Simulation summary

O vacancy with 2 N in place of 2 O beside it near the interface of monoclinic HfO2(001) on amorphous SiO2, 0.2 Å into the monoclinic HfO2 from interface 1 / HSE06 hybrid DFT (remark: one site in one model; a metastable level; involves a charge at which two N have bonded as N2 or its anion; the defect moves or rebonds away from this site; includes a wider rearrangement of the stack; this method missed its lab check) / CTL (+3/+2) relative to the m-HfO2 VBM 2.04 eV / CTL (+2/+1) relative to the m-HfO2 VBM 2.95 eV